Within DD-PBE0, Cs₂SrMg₂S₄ (space group C2/m) ((001) biaxial strain, ε_∥ = +1.6%, ε_⊥ = 0) is found to have a theoretical min. direct gap of 4.584 eV.

Within GGA-PBEsol, SnSiO₃ (space group R-3) is found to have a long-wavelength index of refraction (isotropic average) of 2.147 and a birefringence Δn (n_e − n_o) of 0.008.

Cd₄SnTe₅ (space group Imm2) was studied in MACE-MPA-0+D3(BJ) (machine-learned potential) (remark: doubtful: it relaxed to a cell whose proportions differ from the given one's by over 8%), where its mean atomic volume equals 36.5 Å^3/atom.

Within PET-OMat-S (machine-learned potential), PdAuAgGa (space group I-4m2) is found to have a lowest zone-centre optic mode frequency (negative when imaginary) of 61.51 cm⁻¹.